Task: estimate the r2SCAN result for MgCrB4 in P6/mmm.
Answer: plasma frequency 3.35 eV, rms Fermi velocity 3.73 ×10⁵ m/s, resistivity times mean free path 16.9 ×10⁻¹⁶ Ω m², lowest plasma frequency 1.19 eV, highest plasma frequency 4.02 eV and resistivity times mean free path along best axis 11.8 ×10⁻¹⁶ Ω m²

Q: What does r2SCAN give for PdPt<sub>2</sub>AgB in P4/mmm (remark: metallic, and in good metals electrons carry most of the heat)?
A: The bulk over shear modulus is 3.66, the longitudinal sound speed is 4.27 km/s, the transverse sound speed is 1.91 km/s, the mean sound speed is 2.16 km/s, the Debye temperature is 263 K and the minimum lattice thermal conductivity is 0.75 W/(m K).

Task: estimate the r2SCAN result for Sc<sub>3</sub>InS<sub>6</sub> in R3.
Answer: distance to the next valence band 0.01 eV

Task: estimate the r2SCAN result for SrMg2GaGe in I4mm.
Answer: reflectance (450 nm) 45 %, reflectance (550 nm) 54 %, reflectance (633 nm) 54 % and reflectance (650 nm) 54 %

Q: What does r2SCAN give for NbV<sub>6</sub>Sn<sub>6</sub> in P6/mmm?
A: The nearest neighbours (V–V) is 2.71 Å, the nearest neighbours (V–Sn) is 2.76 Å and the nearest neighbours (Nb–Sn) is 2.85 Å.

Q: What does HSE06 give for LiCuPu<sub>2</sub>O<sub>8</sub> in Cmmm?
A: The calculated band gap is 0.39 eV.

Q: What does r²SCAN+rVV10 shifted to the HSE06 gap give for NaLiSr<sub>2</sub>Br<sub>6</sub> in R3?
A: The onset of direct absorption at 1 per μm is 5.80 eV, the calculated onset above band gap is 0.07 eV, the onset of direct absorption at 10 per μm is 6.56 eV, the direct absorption at 589 nm is 0.00 per μm and the efficiency of an ideal solar cell 0.5 μm thick by direct absorption is 0.0 %.

Q: What does r²SCAN+U give for SrCr<sub>2</sub>F<sub>6</sub> in C2/m?
A: The energy above hull is 71 meV/atom and the density is 3.67 g/cm³.